Simulation summary

Co-Au-In-Sn compound Co2Au10InSn3 (Cm) / DFT-PBEsol / density of states within about 0.4 eV of the Fermi energy 0.618 states/eV per atom / spin polarization near E_F -41.61 % / largest on-site spin moment 1.289 Bohr magnetons
magnesium cadmium zinc selenide (MgCdZnSe3) (P6_3mc) / DFT-PBEsol / m_e* 0.10 m_0
Rh-Cu-Al compound RhCu4Al5, slab cut parallel to the (110) plane, thickness ≈ 9 Å, indexed as {310} in the underlying cubic cell / HSEsol / density of states within about 0.2 eV of the Fermi energy 0.258 states/eV per atom
zirconium titanium tin sulfide (Zr2TiSnS8) (P2/m), As on the S site (As_S) (site 2 of 4), site fraction 1/16 / HSE06+D3(BJ) / computed E_LUMO − E_HOMO 0.000 eV